formula, space group, system, theory, remark, surface energy [J/m2], experiment
AgCu4 (101), P4/mmm, 10.6 Å film, DFT (PBEsol), -, 1.7, -
AlTiSiN (10-10), P6_3mc, 4.9 Å film, r2SCAN meta-GGA, "doubtful: the cells may differ in a second way, such as a distortion that only some of them made, so their differences needn't come from the stated change", 1.3, -
RuRh2Pd (110), P4/mmm, 7.6 Å film, DFT-LDA, doubtful: it includes the strain energy of another functional's geometry, 2.9, -
Cu2ZrTe3, C2/m, "(001) surface, 14.3 Å film", DFT-LDA, doubtful: it includes the strain energy of another functional's geometry, 0.4, -
LaPdCuSn2 (010), P2_1/m, 8.9 Å film, AM05, doubtful: it includes the strain energy of another functional's geometry, 1.2, -
PtPdNi2 (11-20), R-3m, 4.0 Å film, HSE06 hybrid DFT, doubtful: it includes the strain energy of another functional's geometry, 1.9, -
KNOF2 (100), Pnma, 3.4 Å film, DFT (PBEsol), -, 0.1, -
SrBiBS4 (110), C2/m, 11.2 Å film, DFT (PBEsol), "doubtful: the cell, or its vacuum, may be too small for this result", 0.4, -
Mg3RhAl3Si2 (10-10), P-62m, 11.6 Å film, HSE06 hybrid DFT, doubtful: it includes the strain energy of another functional's geometry, 1.0, -
Co5Cu (11-20), P-6m2, 3.7 Å film, DFT (PBEsol), -, 2.8, -
Ti6In2N, P-3m1, "(10-10) surface, 10.2 Å film", HSE06 hybrid DFT, doubtful: it includes the strain energy of another functional's geometry, 1.7, -
Si2CGe (010), C2/m, 8.8 Å film, DFT (PBEsol), -, 1.0, -
Zr2PdAl2, P4/mbm, "(100) surface, 16.2 Å film", SevenNet-l3i5 (machine-learned potential), -, 1.4, -
Zr6InC, R-3, "(11-20) surface, 8.5 Å film", DFT (PBEsol), -, 1.8, -
MgAgAs-type LuPtSb (110), -, 9.1 Å film, DFT (PBEsol), -, 1.4, -
AgCu9 (100), C2/m, 4.0 Å film, PET-MAD-S 1.6 (machine-learned potential), -, 1.9, -
TaAlSi (0001), P3_212, 9.0 Å film, MS-B86bl, -, 2.1, -
BaAgSbSe3 (110), P2_1/m, 11.3 Å film, HISS+SOC, doubtful: it includes the strain energy of another functional's geometry, 0.3, -
Sc2Ti2Ge2N (100), I4/mmm, 4.0 Å film, r2SCAN meta-GGA, -, 1.7, -
PtCu2Al (010), C2/m, 5.5 Å film, r2SCAN meta-GGA, -, 1.9, -
In4N3As (11-20), P3m1, 7.3 Å film, PBEsol+D3(BJ), doubtful: it includes the strain energy of another functional's geometry, 1.1, -
Rh2CuAl, Fm-3m, "(110) surface, 4.2 Å film", HSE06 hybrid DFT, doubtful: it includes the strain energy of another functional's geometry, 2.1, -
Ta2W2VC5 (110), I4/mmm, 6.5 Å film, HISS, doubtful: it includes the strain energy of another functional's geometry, 1.5, -
La5Ir2 (001), C2/c, 7.3 Å film, optB88-vdW, doubtful: it includes the strain energy of another functional's geometry, 1.2, -
UBN (100), Cmcm, 5.3 Å film, optPBE-vdW, doubtful: it includes the strain energy of another functional's geometry, 2.7, -
Sr2Ru3O8 (110), C2/m, 16.2 Å film, r2SCAN meta-GGA, -, 1.0, -
ZnTe, P6422, "(11-20) surface, 7.1 Å film", DFT (PBEsol), -, 0.4, "ZnTe (F-43m): surface energy = 0.56 J/m² ((110) face, fracture energy, fracture experiments)"
TiTaO4 (001), P2/c, 7.5 Å film, optB88-vdW, -, 1.7, -
AgCu3 (110), P4/mmm, 3.8 Å film, PET-OMAD-S (machine-learned potential), -, 1.6, -
Sc4SiPS2 (100), I-4m2, 5.2 Å film, MACE-MPA-0 (machine-learned potential), -, 0.7, -
Nb5C2 (001), C2/c, 13.6 Å film, r2SCAN+SOC, doubtful: it includes the strain energy of another functional's geometry, 2.5, -
AuSn3Sb (010), P2_1/c, 4.5 Å film, r2SCAN meta-GGA, -, 0.3, -